Simulation summary

monoclinic Ca2CuRuO6 [C2, monoclinic] by r2SCAN+U => average Ca Bader charge 1.62 e, average Cu Bader charge 1.40 e, average Ru Bader charge 2.14 e, average O Bader charge -1.13 e
monoclinic Mg2Cd2TeSe3 [C2, monoclinic] by r2SCAN+rVV10 => average Mg Bader charge 1.64 e, average Cd Bader charge 0.76 e, average Te Bader charge -1.08 e, average Se Bader charge -1.24 e
cubic Ba2CaCrO6 [Fm-3m, cubic] by r2SCAN => average Ba Bader charge 1.60 e, average Ca Bader charge 1.55 e, average Cr Bader charge 2.31 e, average O Bader charge -1.18 e
monoclinic NbW4Mo [C2/m, monoclinic] by r2SCAN => average Nb Bader charge 0.82 e, average W Bader charge -0.21 e, average Mo Bader charge 0.03 e
hexagonal PdIn6Bi2 [P-62m, hexagonal] by r2SCAN+rVV10 => average Pd Bader charge -0.88 e, average In Bader charge 0.26 e, average Bi Bader charge -0.35 e
tetragonal Sc5SnS4 [I4/m, tetragonal] by r2SCAN => average Sc Bader charge 1.62 e, average Sn Bader charge -1.72 e, average S Bader charge -1.59 e
tetragonal Cu15Nb2V3Se20 [P-42m, tetragonal] by r2SCAN => average Cu Bader charge 0.38 e, average Nb Bader charge 1.54 e, average V Bader charge 1.36 e, average Se Bader charge -0.64 e
tetragonal Y4ZrRh3 [I4/mcm, tetragonal] by r2SCAN => average Y Bader charge 1.47 e, average Zr Bader charge 1.04 e, average Rh Bader charge -2.31 e